crystal & space group & method & minimum optical phonon frequency ω_min at the Γ point (imaginary modes negative) [cm^-1] \\
\hline
strontium carbonate & Imm2, orthorhombic & SevenNet-0 (machine-learned potential) & 99.69 \\